Relaxed structures from a DFT study of these cases:
- C on O's site with added F near the interface of amorphous HfO2 on amorphous InGaZnO4
- C on O's site near the interface of amorphous HfO2 on amorphous InGaZnO4

They can include metastable forms and reference structures, such as a clean host or a free molecule. Learned potentials proposed many of the starting structures, and made any amorphous part.

A periodic cell (CFGa20Hf40In20O159Zn20, charge +3), relaxed in r2SCAN:
261
Lattice="11 0 0 0 11 0 0 0 26.3517" pbc="T T T"
O 7.87 1.08 0.059
O 6.032 8.463 0.102
In 1.692 9.399 0.231
O 4.376 5.745 0.444
O 5.186 0.141 0.479
Ga 0.863 4.411 0.723
O 3.402 8.338 0.674
In 9.527 2.206 0.856
O 10.388 5.683 0.913
Zn 5.212 2.07 0.95
O 0.182 8.034 1.166
O 7.63 9.807 1.549
O 7.178 5.497 1.638
Zn 6.957 7.554 1.563
In 4.842 9.613 1.813
In 1.885 1.119 1.888
In 9.687 9.572 1.882
O 0.737 10.352 1.907
O 0.759 2.908 1.991
O 1.816 5.434 2.035
Zn 7.246 0.629 2.054
In 3.594 6.676 2.133
O 3.66 2.25 2.192
Ga 8.984 5.583 2.217
O 6.57 2.454 2.358
O 8.728 7.489 2.378
Ga 0.631 6.856 2.536
O 9.237 3.757 2.597
O 9.207 0.978 2.684
Zn 6.112 4.257 2.678
O 5.315 7.774 2.779
O 3.232 10.549 2.822
Zn 2.945 3.876 2.874
O 2.001 7.881 3.208
O 5.859 10.888 3.425
O 4.563 4.956 3.499
Ga 1.704 9.701 3.569
Zn 4.288 1.054 3.666
Zn 8.162 2.528 3.726
O 10.452 6.018 3.724
In 0.087 3.912 3.769
O 10.223 9.305 3.994
O 1.224 0.659 4.104
In 10.181 0.406 4.569
O 1.981 3.97 4.586
O 7.669 5.933 4.603
In 5.735 6.942 4.638
In 9.017 7.639 4.569
Ga 6.802 10.292 4.852
O 10.169 2.646 5.139
O 6.942 3.144 5.096
O 3.666 6.698 5.105
O 7.123 8.537 5.096
O 8.194 0.483 5.299
O 3.787 1.865 5.386
O 2.153 9.522 5.445
In 3.64 4.633 5.601
Ga 7.293 4.715 5.934
In 2.042 0.719 6.041
Zn 5.547 2.114 5.97
Ga 2.936 7.994 6.089
O 5.95 0.055 6.353
O 5.609 5.395 6.382
O 10.987 10.776 6.509
Zn 0.345 8.868 6.734
O 9.621 7.726 6.768
Ga 10.613 3.08 6.856
O 4.611 8.448 6.886
Ga 7.813 0.944 7.064
O 0.118 4.8 7.272
O 1.652 7.441 7.285
O 8.397 4.845 7.421
Ga 4.779 10.157 7.388
O 1.015 1.99 7.548
Ga 9.806 6.065 7.556
Zn 5.508 6.9 7.647
O 6.546 2.236 7.666
O 3.16 4.297 7.681
O 9.238 2.154 7.751
O 3.153 10.931 7.756
Zn 1.727 5.671 8.065
O 8.496 10.642 8.198
In 10.487 0.477 8.436
O 7.122 7.11 8.689
In 8.31 8.702 8.692
Zn 2.138 2.772 8.852
O 0.653 9.597 8.882
In 7.885 3.405 8.971
O 5.694 10.597 9.026
Zn 5.556 1.609 9.248
O 4.538 6.32 9.218
Ga 2.4 10.034 9.18
Ga 4.281 4.472 9.253
O 10.345 6.655 9.29
O 3.988 2.608 9.604
O 3.584 8.768 9.813
O 6.122 4.329 9.976
O 2.3 5.416 10.005
Ga 0.083 8.292 10.11
C 5.768 9.995 10.21
O 7.183 1.818 10.265
O 10.286 0.881 10.425
O 6.754 9.282 10.436
O 9.161 3.91 10.537
In 6.354 6.39 10.545
Ga 3.162 7.052 10.476
O 9.412 8.919 10.5
O 2.689 0.083 10.722
O 1.47 2.743 10.726
Ga 9.69 5.656 10.729
O 1.507 7.892 11.157
In 8.445 0.531 11.256
Ga 4.111 9.942 11.292
O 8.223 6.451 11.479
In 3.306 2.051 11.625
Ga 1.637 4.421 11.557
Zn 0.772 0.555 11.678
Zn 6.552 3.087 11.805
O 4.603 6.839 11.767
O 0.027 5.261 11.898
O 3.46 4.131 12.029
F 5.24 1.462 12.086
In 9.75 3.206 12.498
In 8.76 8.385 12.521
O 0.238 9.892 12.58
O 7.914 2.066 12.858
Ga 4.446 5.376 12.893
O 8.161 10.381 12.9
Ga 1.083 8.315 13.05
O 4.183 9.505 12.997
O 10.747 1.546 13.147
O 6.136 4.552 13.051
O 2.527 1.048 13.28
O 10.434 7.436 13.393
O 1.171 3.861 13.526
O 2.064 6.709 13.504
O 7.163 7.605 13.546
Zn 7.71 5.768 13.673
Zn 5.585 8.477 13.785
O 9.373 4.637 13.945
Zn 10.146 10.744 13.914
Hf 0.288 5.678 14.147
Zn 3.138 10.42 14.31
Hf 1.341 2.117 14.534
Hf 7.282 1.042 14.625
O 4.296 5.627 14.712
O 1.827 8.886 14.785
O 5.549 2.31 15.094
O 8.804 10.928 15.342
Hf 5.632 4.285 15.427
Hf 3.013 7.21 15.352
O 0.523 0.329 15.505
O 4.723 8.315 15.489
O 7.334 5.202 15.587
O 8.281 2.404 15.711
O 5.949 10.86 15.699
O 2.786 2.661 15.869
O 10.917 2.837 15.858
O 1.673 5.67 15.852
O 10.215 5.999 15.888
Hf 9.157 4.3 16.184
O 3.14 10.858 16.155
Hf 9.846 1.189 16.537
Hf 4.462 1.287 16.578
Hf 1.199 9.772 16.761
O 7.508 7.873 16.901
Hf 5.965 9.165 17.008
O 10.744 8.258 17.12
O 2.353 7.892 17.184
O 5.364 4.4 17.348
Hf 1.745 3.385 17.539
Hf 0.572 6.426 17.454
O 10.865 4.344 17.668
O 10.291 10.615 17.766
O 8.28 4.664 17.944
O 5.85 1.572 18.023
O 5.127 7.561 18.047
Hf 8.971 8.724 18.13
Hf 6.741 6.164 18.168
O 9.26 1.98 18.299
O 3.443 2.33 18.289
O 7.498 10.134 18.283
O 2.045 10.272 18.439
O 4.854 10.129 18.509
O 2.095 5.174 18.577
O 0.969 1.976 18.665
Hf 3.487 8.566 19.046
Hf 5.203 3.295 19.174
Hf 9.786 3.772 19.303
O 10.566 6.19 19.32
O 8.108 7.214 19.259
Hf 6.263 0.32 19.704
Hf 9.813 0.438 19.654
Hf 2.554 0.867 19.712
O 5.817 5.345 19.729
O 1.644 7.801 19.729
O 9.976 9.133 19.91
O 6.818 2.558 20.183
O 4.547 1.335 20.385
Hf 1.359 5.804 20.389
O 8.615 4.788 20.539
O 2.976 9.977 20.64
O 8.123 0.103 20.695
O 0.561 0.238 20.682
O 0.377 4.079 20.721
O 4.237 7.668 20.695
O 9.709 2.2 20.762
O 4.138 3.89 20.797
Hf 9.242 6.676 20.948
Hf 0.787 9.162 21.056
O 2.264 2.068 21.375
O 5.978 10.008 21.446
Hf 4.652 5.783 21.591
Hf 7.481 3.614 21.758
O 0.131 7.083 21.76
Hf 0.379 2.294 21.887
O 7.918 7.882 21.858
O 2.523 5.972 21.999
Hf 4.106 2.393 22.326
O 6.493 5.286 22.295
Hf 4.174 9.281 22.267
Hf 7.893 9.835 22.335
O 10.076 9.624 22.546
O 2.07 8.732 22.62
O 4.006 0.287 22.848
O 6.14 2.468 22.891
O 8.936 5.688 22.872
O 5.08 7.459 23.113
O 8.697 2.956 23.239
O 4.142 4.346 23.212
O 0.607 0.875 23.472
O 0.403 3.459 23.532
Hf 1.52 7.006 23.457
Hf 7.237 6.8 23.568
O 8.504 0.193 23.964
O 7.264 8.84 24.09
O 3.252 2.188 24.316
Hf 9.694 4.457 24.336
Hf 10.379 10.478 24.357
O 3.941 9.326 24.521
O 6.108 0.351 24.573
Hf 7.308 2.027 24.564
O 0.079 6.07 24.608
O 2.937 6.387 24.718
Hf 4.114 0.298 24.867
O 5.878 5.903 24.883
O 0.593 8.684 24.897
Hf 1.197 2.125 25.014
Hf 3.993 4.39 25.174
O 8.472 6.418 25.279
Hf 4.558 7.474 25.296
O 8.255 3.627 25.617
O 5.576 3.123 25.718
Hf 7.263 10.067 25.778
O 10.787 0.857 25.934
O 10.744 3.409 25.932
Hf 10.15 7.329 25.869
O 9.288 9.309 25.905
O 2.256 3.751 26.036
O 2.373 0.448 26.137
Zn 6.887 4.889 26.178

A periodic cell (CFGa20Hf40In20O159Zn20, charge +1), relaxed in r2SCAN:
261
Lattice="11 0 0 0 11 0 0 0 26.3517" pbc="T T T"
O 7.863 1.073 0.07
O 6.038 8.425 0.121
In 1.714 9.341 0.251
O 5.21 0.093 0.46
O 4.372 5.731 0.453
Ga 0.841 4.398 0.711
O 3.421 8.286 0.696
In 9.52 2.191 0.879
O 10.351 5.639 0.905
Zn 5.241 2.032 0.958
O 0.182 7.994 1.159
Zn 6.964 7.506 1.578
O 7.622 9.793 1.557
O 7.171 5.444 1.69
In 4.86 9.575 1.814
In 1.86 1.087 1.855
In 9.683 9.553 1.884
O 0.724 10.322 1.881
O 0.743 2.889 1.973
O 1.816 5.432 1.987
Zn 7.261 0.602 2.08
O 3.649 2.187 2.129
Ga 8.981 5.548 2.242
In 3.634 6.625 2.22
O 6.601 2.408 2.351
O 8.742 7.467 2.361
Ga 0.64 6.825 2.527
O 9.218 3.711 2.64
O 9.235 0.916 2.676
Zn 2.898 3.805 2.784
Zn 6.17 4.192 2.82
O 5.367 7.758 2.796
O 3.222 10.523 2.752
O 1.978 7.88 3.184
O 4.502 4.839 3.408
O 5.836 10.862 3.43
Ga 1.702 9.699 3.547
Zn 4.254 1.02 3.643
O 10.454 5.985 3.705
Zn 8.172 2.449 3.814
In 0.067 3.865 3.791
O 10.256 9.282 3.981
O 1.231 0.65 4.086
O 1.971 3.944 4.505
In 10.196 0.372 4.581
O 7.691 5.953 4.623
In 9.072 7.615 4.567
In 5.801 7.095 4.735
O 3.696 6.75 4.856
Ga 6.803 10.336 4.863
O 6.817 3.192 5.023
O 7.237 8.607 5.072
O 10.154 2.584 5.151
O 8.169 0.576 5.269
O 3.793 1.824 5.348
In 3.641 4.707 5.445
O 2.263 9.555 5.363
Ga 7.249 4.714 5.926
Ga 2.962 7.976 5.944
In 2.087 0.671 6.044
Zn 5.504 2.091 6.032
O 5.594 5.476 6.295
O 5.97 10.991 6.409
O 10.994 10.708 6.475
O 4.719 8.344 6.703
Zn 0.34 8.812 6.744
O 9.587 7.666 6.768
Ga 10.618 2.987 6.886
O 1.629 7.383 7.038
Ga 7.78 0.894 7.091
O 0.016 4.753 7.145
O 3.081 4.575 7.424
O 8.334 4.737 7.418
Ga 4.796 10.01 7.435
Ga 9.698 5.988 7.526
O 1.022 1.92 7.568
O 6.543 2.21 7.685
Zn 5.486 6.838 7.703
O 3.189 10.828 7.691
O 9.238 2.064 7.773
Zn 1.563 5.676 7.926
O 8.494 10.549 8.134
In 10.498 0.336 8.435
O 7.191 6.974 8.636
In 8.283 8.633 8.67
O 0.677 9.44 8.764
In 7.932 3.304 9.033
Ga 3.836 4.531 9.106
O 5.649 10.577 9.064
Zn 2.005 2.098 9.195
O 10.45 6.511 9.219
Ga 2.452 9.945 9.206
Zn 5.471 1.66 9.277
O 4.661 6.164 9.293
O 3.904 2.732 9.4
O 3.688 8.667 9.455
O 2.32 5.459 9.957
Ga 0.145 8.177 10.017
O 6.42 4.246 10.198
C 5.836 10.014 10.242
O 2.221 0.389 10.255
O 7.103 1.695 10.319
O 10.255 0.859 10.382
Ga 3.284 7.16 10.432
O 9.47 8.785 10.418
O 6.671 9.096 10.353
O 9.35 3.798 10.519
In 6.438 6.296 10.538
Ga 9.77 5.572 10.687
O 1.525 2.75 10.971
O 1.594 7.903 11.089
In 8.479 0.581 11.333
O 8.322 6.371 11.467
Zn 0.798 0.585 11.611
Ga 1.71 4.47 11.585
In 3.513 2.044 11.673
Zn 6.749 3.21 11.829
O 4.686 6.86 11.809
Ga 4.808 10.869 11.757
O 0.101 5.321 11.906
O 3.507 4.155 12.056
In 8.815 8.303 12.444
In 9.89 3.237 12.541
O 0.457 9.947 12.6
O 4.08 9.552 12.777
O 8.024 2.134 12.867
Ga 4.49 5.383 12.922
O 8.515 10.294 12.87
Ga 1.196 8.338 12.99
F 6.117 0.31 13.094
O 10.812 1.536 13.166
O 6.167 4.55 13.18
O 2.609 1.068 13.379
O 10.517 7.492 13.383
O 7.134 7.617 13.444
Zn 5.43 8.349 13.387
O 2.127 6.727 13.508
O 1.16 3.912 13.586
Zn 7.732 5.816 13.725
Zn 10.246 10.706 13.898
O 9.397 4.686 13.966
Hf 0.3 5.736 14.162
Zn 3.152 10.371 14.269
Hf 1.383 2.128 14.516
Hf 7.304 1.043 14.671
O 4.292 5.593 14.752
O 1.852 8.867 14.828
O 5.583 2.327 15.121
O 4.741 8.304 15.258
Hf 5.683 4.299 15.436
Hf 3.026 7.192 15.37
O 8.871 10.97 15.351
O 0.603 0.341 15.542
O 8.328 2.465 15.728
O 7.348 5.303 15.664
O 2.814 2.651 15.897
O 10.979 2.839 15.91
O 1.674 5.686 15.871
O 10.224 6.058 15.904
O 6.054 10.922 15.864
Hf 9.184 4.324 16.206
O 3.307 10.775 16.151
Hf 9.908 1.199 16.556
Hf 4.482 1.319 16.588
Hf 5.801 9.101 16.807
Hf 1.245 9.785 16.773
O 7.487 8.125 16.918
O 2.373 7.905 17.203
O 10.768 8.299 17.167
O 5.386 4.35 17.365
Hf 1.744 3.404 17.528
Hf 0.58 6.455 17.473
O 10.87 4.385 17.659
O 10.419 10.657 17.826
O 5.038 7.449 17.884
O 8.29 4.691 17.959
O 5.817 1.533 18.087
Hf 6.71 6.159 18.17
Hf 9.003 8.81 18.162
O 9.293 2.044 18.297
O 3.443 2.34 18.31
O 2.179 10.31 18.411
O 2.094 5.192 18.589
O 5.066 9.965 18.572
O 7.921 10.46 18.589
O 0.995 2.037 18.703
Hf 3.501 8.556 19.05
Hf 5.196 3.274 19.186
O 8.079 7.243 19.207
Hf 9.798 3.842 19.314
O 10.562 6.168 19.33
Hf 9.628 0.493 19.649
Hf 2.524 0.894 19.724
O 5.808 5.355 19.721
O 1.631 7.818 19.733
Hf 6.277 0.299 19.784
O 9.947 8.963 19.998
O 6.817 2.56 20.192
O 4.529 1.32 20.412
Hf 1.359 5.813 20.407
O 8.595 4.841 20.539
O 0.461 0.226 20.64
O 0.39 4.082 20.744
O 4.242 7.644 20.677
O 2.964 9.976 20.651
O 9.642 2.272 20.768
O 4.132 3.878 20.812
Hf 9.235 6.746 20.92
O 8.086 0.22 20.951
Hf 0.753 9.174 21.073
O 2.237 2.043 21.42
O 5.961 9.965 21.475
Hf 4.653 5.765 21.609
Hf 7.53 3.587 21.755
O 0.133 7.057 21.779
Hf 0.339 2.282 21.883
O 7.878 7.867 21.874
O 2.531 5.974 22.01
Hf 4.104 2.378 22.34
O 6.492 5.242 22.298
Hf 4.155 9.261 22.275
Hf 7.875 9.818 22.411
O 2.052 8.727 22.629
O 10.06 9.579 22.595
O 3.998 0.261 22.86
O 6.146 2.464 22.89
O 8.934 5.671 22.874
O 5.066 7.42 23.11
O 4.131 4.328 23.228
O 8.708 2.921 23.27
O 0.575 0.856 23.466
O 0.394 3.441 23.53
Hf 1.51 6.998 23.471
Hf 7.231 6.758 23.571
O 8.504 0.148 24.032
O 7.239 8.795 24.134
O 3.248 2.161 24.325
Hf 9.673 4.454 24.353
Hf 10.383 10.45 24.393
O 3.942 9.294 24.53
O 6.108 0.333 24.558
Hf 7.297 2.019 24.577
O 0.078 6.049 24.625
O 2.93 6.368 24.726
Hf 4.11 0.269 24.874
O 5.875 5.87 24.895
O 0.594 8.655 24.913
Hf 1.183 2.108 25.001
Hf 3.984 4.374 25.191
O 8.467 6.383 25.281
Hf 4.559 7.441 25.324
O 8.229 3.625 25.627
O 5.566 3.095 25.721
Hf 7.25 10.056 25.798
O 10.789 0.846 25.948
O 10.725 3.384 25.925
Hf 10.136 7.303 25.883
O 9.285 9.282 25.93
O 2.238 3.73 26.029
O 2.363 0.399 26.114
Zn 6.846 4.857 26.231

A periodic cell (CFGa20Hf40In20O159Zn20, charge +1), relaxed in r2SCAN:
261
Lattice="11 0 0 0 11 0 0 0 26.3517" pbc="T T T"
O 7.89 1.037 0.035
O 6.066 8.415 0.09
In 1.729 9.345 0.222
O 5.194 0.104 0.468
O 4.382 5.734 0.45
Ga 0.891 4.371 0.728
O 3.433 8.283 0.686
In 9.514 2.197 0.868
O 10.411 5.647 0.906
Zn 5.233 2.046 0.983
O 0.212 8.01 1.115
O 7.641 9.787 1.531
Zn 6.999 7.527 1.58
O 7.204 5.456 1.682
In 4.841 9.58 1.808
In 9.705 9.583 1.849
O 0.74 10.336 1.846
In 1.891 1.071 1.889
Zn 7.257 0.61 2.025
O 0.806 2.887 2.009
O 1.856 5.4 2.006
O 3.679 2.159 2.199
Ga 9.012 5.546 2.24
In 3.646 6.617 2.233
O 6.662 2.447 2.3
O 8.801 7.485 2.321
Ga 0.648 6.8 2.461
O 9.263 3.703 2.628
O 9.239 0.916 2.662
Zn 6.201 4.221 2.848
O 5.38 7.77 2.776
O 3.2 10.462 2.818
Zn 2.938 3.782 2.872
O 1.965 7.86 3.155
O 4.524 4.849 3.445
O 5.857 10.883 3.389
Ga 1.608 9.654 3.566
Zn 4.218 0.937 3.702
O 10.478 5.964 3.662
Zn 8.177 2.47 3.782
In 0.119 3.877 3.807
O 10.339 9.329 3.929
O 1.229 0.645 4.106
O 7.696 6.009 4.537
In 9.148 7.629 4.527
In 10.201 0.408 4.588
O 2.017 3.969 4.597
In 5.822 7.188 4.731
Ga 6.896 10.402 4.792
O 3.686 6.784 4.854
O 6.81 3.284 4.97
O 7.311 8.674 5.006
O 10.2 2.647 5.196
O 8.204 0.671 5.268
O 3.763 1.683 5.417
O 2.112 9.479 5.425
In 3.682 4.788 5.521
Zn 5.483 2.199 5.945
Ga 7.289 4.808 5.871
Ga 2.963 7.962 6.002
In 1.998 0.66 6.098
O 5.999 0.136 6.276
O 5.658 5.604 6.293
O 9.887 7.563 6.516
O 10.955 10.731 6.514
O 4.744 8.422 6.606
Zn 0.417 8.808 6.774
Ga 10.596 3.061 6.947
Ga 7.748 0.984 7.104
Ga 4.779 10.149 7.158
O 1.809 7.42 7.305
O 0.074 4.773 7.39
O 8.384 4.818 7.354
O 0.984 1.937 7.621
O 6.469 2.32 7.638
O 3.299 4.524 7.551
Ga 9.748 6.092 7.569
Zn 5.591 6.965 7.704
O 3.162 10.749 7.718
O 9.185 2.134 7.787
Zn 1.728 5.617 8.025
O 8.394 10.609 8.184
In 10.402 0.369 8.448
O 7.286 7.069 8.631
O 5.796 9.99 8.771
O 0.703 9.565 8.872
In 7.807 3.473 8.966
Zn 5.335 1.723 9.207
Zn 1.921 2.344 9.209
Ga 4.153 4.634 9.246
O 4.541 6.508 9.243
In 7.827 8.921 9.2
O 10.306 6.676 9.298
Ga 2.461 10.077 9.331
O 3.821 2.815 9.648
C 5.381 10.836 9.659
O 6.055 4.437 9.995
O 2.385 5.456 10.035
Ga 0.018 8.3 10.057
O 3.654 8.945 10.138
O 7.066 1.91 10.234
O 2.241 0.555 10.364
O 10.142 0.9 10.408
O 9.164 3.93 10.497
Ga 3.169 7.161 10.542
In 6.346 6.502 10.586
O 9.402 8.981 10.591
Ga 9.663 5.679 10.74
O 1.282 2.859 10.97
O 6.649 8.614 10.997
O 1.438 7.88 11.121
Ga 5.113 9.66 11.247
In 8.331 0.697 11.318
Zn 0.668 0.572 11.611
Ga 1.668 4.541 11.606
O 8.221 6.378 11.608
In 3.276 2.036 11.661
Zn 6.532 3.2 11.793
O 0.011 5.309 11.926
O 4.533 6.823 11.854
F 5.238 1.656 12.188
O 3.394 4.098 12.2
In 9.875 3.25 12.453
In 8.624 8.426 12.517
O 0.25 9.918 12.572
O 7.942 2.191 12.847
Ga 4.425 5.368 12.942
O 7.952 10.484 12.915
Ga 1.053 8.311 13.004
O 4.61 9.717 12.966
O 6.126 4.581 13.138
O 10.731 1.526 13.177
O 2.549 1.014 13.304
O 10.4 7.495 13.428
O 2.041 6.694 13.479
O 1.074 3.88 13.629
Zn 7.76 5.757 13.695
O 7.317 7.611 13.849
Zn 5.738 8.515 13.896
Zn 10.209 10.704 13.936
O 9.387 4.606 13.987
Hf 0.234 5.726 14.171
Zn 3.28 10.389 14.19
Hf 1.342 2.102 14.513
Hf 7.306 0.985 14.563
O 1.917 8.903 14.704
O 4.285 5.604 14.775
O 5.575 2.276 15.093
Hf 3.027 7.199 15.318
O 8.84 10.871 15.303
Hf 5.653 4.253 15.413
O 0.545 0.294 15.513
O 4.734 8.305 15.513
O 8.317 2.345 15.695
O 7.347 5.166 15.657
O 6.011 10.835 15.722
O 1.654 5.709 15.84
O 2.793 2.627 15.873
O 10.966 2.767 15.942
O 10.189 5.983 15.942
O 3.203 10.818 16.088
Hf 9.172 4.244 16.192
Hf 9.852 1.132 16.533
Hf 4.482 1.264 16.554
Hf 1.28 9.753 16.712
O 7.53 7.839 16.918
Hf 5.993 9.133 17.017
O 10.794 8.252 17.105
O 2.396 7.886 17.163
O 5.372 4.342 17.351
Hf 1.733 3.329 17.534
Hf 0.59 6.411 17.456
O 10.878 4.324 17.684
O 10.301 10.578 17.778
O 5.856 1.526 18.032
O 8.299 4.594 17.971
Hf 6.767 6.111 18.143
O 5.154 7.516 18.054
Hf 9.005 8.686 18.12
O 9.273 1.935 18.306
O 3.449 2.284 18.288
O 7.535 10.099 18.293
O 2.097 10.269 18.401
O 4.89 10.074 18.532
O 2.108 5.134 18.568
O 0.976 1.952 18.712
Hf 3.516 8.526 19.036
Hf 5.214 3.256 19.165
O 8.135 7.162 19.249
Hf 9.797 3.723 19.302
O 10.585 6.17 19.328
Hf 6.281 0.285 19.704
Hf 9.829 0.397 19.655
Hf 2.572 0.833 19.713
O 5.84 5.303 19.723
O 1.662 7.768 19.71
O 9.992 9.084 19.914
O 6.832 2.518 20.183
O 4.561 1.294 20.392
Hf 1.375 5.765 20.378
O 8.643 4.744 20.554
O 2.989 9.933 20.632
O 8.138 0.067 20.698
O 0.581 0.189 20.678
O 0.392 4.049 20.729
O 4.253 7.626 20.694
O 9.723 2.159 20.774
O 4.154 3.852 20.798
Hf 9.257 6.639 20.944
Hf 0.805 9.118 21.053
O 2.28 2.033 21.382
O 5.993 9.966 21.448
Hf 4.669 5.743 21.586
Hf 7.493 3.573 21.756
O 0.151 7.05 21.759
Hf 0.396 2.265 21.888
O 7.927 7.838 21.854
O 2.539 5.935 21.991
Hf 4.12 2.354 22.328
O 6.507 5.244 22.296
Hf 4.19 9.236 22.27
Hf 7.91 9.793 22.33
O 10.092 9.586 22.539
O 2.092 8.691 22.614
O 4.018 0.238 22.846
O 6.15 2.427 22.887
O 8.95 5.658 22.879
O 5.099 7.415 23.116
O 4.157 4.308 23.217
O 8.696 2.933 23.256
O 0.624 0.84 23.463
O 0.402 3.423 23.537
Hf 1.534 6.968 23.456
Hf 7.245 6.759 23.574
O 8.516 0.158 23.943
O 7.285 8.799 24.082
O 3.262 2.142 24.304
Hf 9.694 4.432 24.355
Hf 10.39 10.448 24.351
O 3.95 9.282 24.532
O 6.119 0.314 24.563
Hf 7.311 1.996 24.572
O 0.09 6.038 24.603
O 2.95 6.344 24.709
Hf 4.123 0.258 24.867
O 5.894 5.85 24.895
O 0.607 8.652 24.876
Hf 1.204 2.087 25.015
Hf 4.013 4.362 25.182
O 8.484 6.366 25.281
Hf 4.57 7.425 25.332
O 8.26 3.593 25.64
O 5.583 3.078 25.721
Hf 7.269 10.028 25.769
O 10.78 0.837 25.915
O 10.759 3.378 25.944
Hf 10.158 7.302 25.86
O 9.298 9.28 25.885
O 2.276 3.704 26.028
O 2.377 0.41 26.116
Zn 6.878 4.846 26.234
